First-principles data

Q: What does r2SCAN+U give for monoclinic CoFeSi2O6 (P21/c)?
A: The modulus of rigidity is 60 GPa and the elastic modulus is 151 GPa.

Task: estimate the DFT (r2SCAN) result for Fe3Co8Si5 (Pm-3m).
Answer: ΔE_f -0.40 eV/atom

Task: estimate the DFT (r2SCAN) result for monoclinic sodium chromium titanium oxide (NaCrTiO4) (P21/c).
Answer: ΔE_f -2.76 eV/atom

Q: What does DFT (r2SCAN) give for trigonal manganese beryllium phosphide (MnBe2P2) (P-3m1)?
A: The mean atomic volume is 13.9 Å³/atom.